zirconium tin nitride Zr₂SnN in No. 194; r2SCAN; E_f: -1.23 eV/atom
tin lead silicide Sn₃Pb₃Si₂ in No. 156; r2SCAN+SOC; E_f: 0.25 eV/atom
potassium calcium bromide K₂CaBr₄ in No. 12; SevenNet-l3i5+D3(BJ) (machine-learned potential); E_f: -2.12 eV/atom
tungsten nitride W₃N in No. 182; vdW-DF-C09; E_f: -0.25 eV/atom